DFT results

DFT-r2SCAN predicts that NbMoW$_{12}$Al$_2$ (C2/m) has a density of states within about 0.4 eV of the Fermi level of 0.550 states/eV per atom and an energy of mixing from MoW6Al and NbW6Al in the R-3m structure of -0.453 meV/atom.
r2SCAN+D4 predicts that a neutral Si-on-Ba antisite in trigonal BaSi2 (P-3m1) (27-atom cell) has a density of states within about 0.4 eV of the Fermi level of 0.287 states/eV per atom.
DFT-PBEsol gives O on the N site (site 5 of 6) in HfZr$_4$NbN$_6$ (P3m1) (1 in 18) a density of states within about 0.4 eV of the Fermi level of 0.341 states/eV per atom.
optB88-vdW gives TaPt$_4$Zn$_3$ (P4/mmm) a density of states within about 0.4 eV of the Fermi level of 0.341 states/eV per atom.
DFT-PBEsol predicts that TiTaNi$_2$Si$_2$ (Amm2) has a density of states within about 0.4 eV of the Fermi level of 0.637 states/eV per atom.
DFT-HSE06 gives a neutral N interstitial in Hf$_4$ZnN$_2$S (P$\bar{6}$m2) (32-atom cell) a density of states within about 0.4 eV of the Fermi level of 0.223 states/eV per atom.
WC predicts that La$_2$Pt$_8$NiPd (P$\bar{6}$m2) has a density of states within about 0.4 eV of the Fermi level of 0.733 states/eV per atom.
DFT-PBEsol predicts that Al on the Fe site in VFeIrRh (I$\bar{4}$m2) (1 in 8) (remark: doubtful) has a density of states within about 0.4 eV of the Fermi level of 0.862 states/eV per atom, a spin polarisation near the Fermi level of -1.28 %, a net spin moment of the cell of 2.587 μB and a largest spin moment on one atom of 2.399 μB.
HSEsol predicts that a neutral Sn vacancy (site 1 of 3) in Ni$_2$InSn (Pmm2) (24-atom cell) has a density of states within about 0.4 eV of the Fermi level of 0.390 states/eV per atom.
DFT-r2SCAN predicts that Zr$_8$C$_3$N$_2$ (C2/m) has a density of states within about 0.4 eV of the Fermi level of 0.394 states/eV per atom.
DFT-PBEsol gives neutral antisite Ta on the Al sublattice (next to 8 Al, 3 Mo and 1 Ta) in TaNbMoAl$_9$ (Cm) (36-atom cell) a density of states within about 0.4 eV of the Fermi level of 0.351 states/eV per atom, a net spin moment of the cell of 0.000 μB and a largest spin moment on one atom of 0.000 μB.
DFT-HSE06 gives Pd12In3Sb (P4/mmm) a density of states within about 0.4 eV of the Fermi level of 0.394 states/eV per atom.
rMS-RPBEl predicts that neutral antisite Nb on the Mo sublattice (site 4 of 4) in NbMo$_{15}$ (Pm$\bar{3}$m) (32-atom cell) has a density of states within about 0.4 eV of the Fermi level of 0.554 states/eV per atom.
DFT-PBEsol gives La$_5$RuSn$_2$ (Pbam) a density of states within about 0.4 eV of the Fermi level of 0.901 states/eV per atom, a shear modulus (Hill average) of 23.76 GPa, a Young's modulus (Hill average) of 61.99 GPa, a Poisson's ratio (Hill average) of 0.304, a longitudinal speed of sound in a polycrystal of 3.451 km/s and a transverse speed of sound in a polycrystal of 1.830 km/s.
vdW-DF2 gives NbAu$_2$ (I4/mmm) a density of states within about 0.4 eV of the Fermi level of 0.713 states/eV per atom.
DFT-r2SCAN predicts that Ag substituting for Ni (site 4 of 4) in RuCo7Ni4 (P3m1) (8.33% Ag) has a density of states within about 0.4 eV of the Fermi level of 0.877 states/eV per atom, a spin polarisation near the Fermi level of -55.77 %, a net spin moment of the cell of 46.27 μB and a largest spin moment on one atom of 2.065 μB.
BEEF-vdW gives Fe on the Pt site in Y$_2$Pt$_2$Sn (P4/mbm) (1 in 12) a density of states within about 0.4 eV of the Fermi level of 0.569 states/eV per atom, a spin polarisation near the Fermi level of -12.07 %, a net spin moment of the cell of 1.888 μB and a largest spin moment on one atom of 2.142 μB.
v2-sregTM predicts that B on the C site in Hf$_4$AuZnC$_2$ (P$\bar{6}$m2) (1 in 8) has a density of states within about 0.4 eV of the Fermi level of 0.620 states/eV per atom.
DFT-r2SCAN predicts that Cu on the Au site (next to 12 Au) in NiAu$_3$ (P4/mmm) (1 in 24) has a density of states within about 0.4 eV of the Fermi level of 0.853 states/eV per atom.
DFT-HSE06 gives Al$_4$Hf$_2$ZrC$_6$ (R$\bar{3}$m) a density of states within about 0.4 eV of the Fermi level of 0.094 states/eV per atom.
DFT-HSE06 predicts that a neutral Ti vacancy (next to 6 Ti and 8 W) in TiW (Pmmn) (32-atom cell) has a density of states within about 0.4 eV of the Fermi level of 0.850 states/eV per atom.
DFT-PBEsol gives Au substituting for Ga in CaZn2GaSi (I-4m2) (1 in 5) a density of states within about 0.4 eV of the Fermi level of 0.273 states/eV per atom.
WC gives In on the Zn site in Sc$_2$TiZnN (P2/m) (1 in 6) a density of states within about 0.4 eV of the Fermi level of 0.584 states/eV per atom.
DFT-HSE06 gives YbPdCu$_4$ (F$\bar{4}$3m) a density of states within about 0.4 eV of the Fermi level of 0.272 states/eV per atom.